{"formula": "AsCsK", "sg": "R-3m", "xc": "DD-RSH-CAM with spin-orbit coupling", "computed excess of the least direct gap over the band gap by DD-RSH-CAM [eV]": 0.28}
{"formula": "AlBi2O6Y", "sg": "R3", "xc": "DD-RSH-CAM with spin-orbit coupling", "computed excess of the least direct gap over the band gap by DD-RSH-CAM [eV]": 0.00}
{"formula": "Be10N2O7", "sg": "R3m", "xc": "DD-RSH-CAM", "computed excess of the least direct gap over the band gap by DD-RSH-CAM [eV]": 1.11}
{"formula": "hafnium selenite", "sg": "P-3", "xc": "DD-RSH-CAM with spin-orbit coupling", "computed excess of the least direct gap over the band gap by DD-RSH-CAM [eV]": 0.54}
{"formula": "indium(III) selenide", "sg": "P6_3mc", "xc": "DD-RSH-CAM with spin-orbit coupling", "computed excess of the least direct gap over the band gap by DD-RSH-CAM [eV]": 0.37}
{"formula": "Sr3PbS4", "sg": "I4/mmm", "xc": "DD-RSH-CAM with spin-orbit coupling", "computed excess of the least direct gap over the band gap by DD-RSH-CAM [eV]": 0.00}
{"formula": "CsSc2TaO6", "sg": "R-3", "xc": "DD-RSH-CAM with spin-orbit coupling", "computed excess of the least direct gap over the band gap by DD-RSH-CAM [eV]": 0.09}
{"formula": "calcium titanate", "sg": "R3c", "xc": "DD-RSH-CAM", "computed excess of the least direct gap over the band gap by DD-RSH-CAM [eV]": 0.12}
{"formula": "Bi3NaS5", "sg": "C2/m", "xc": "DD-RSH-CAM with spin-orbit coupling", "computed excess of the least direct gap over the band gap by DD-RSH-CAM [eV]": 0.02}
{"formula": "O6PbSn2", "sg": "P4_2/mnm", "xc": "DD-RSH-CAM with spin-orbit coupling", "computed excess of the least direct gap over the band gap by DD-RSH-CAM [eV]": 0.01}
{"formula": "HfIn2N4Zn", "sg": "Pmn2_1", "xc": "DD-RSH-CAM with spin-orbit coupling", "computed excess of the least direct gap over the band gap by DD-RSH-CAM [eV]": 0.39}
{"formula": "8H-SiC", "sg": "P63mc", "xc": "DD-RSH-CAM", "computed excess of the least direct gap over the band gap by DD-RSH-CAM [eV]": 1.20}
{"formula": "HfO4Pb", "sg": "Cmmm", "xc": "DD-RSH-CAM with spin-orbit coupling", "computed excess of the least direct gap over the band gap by DD-RSH-CAM [eV]": 0.00}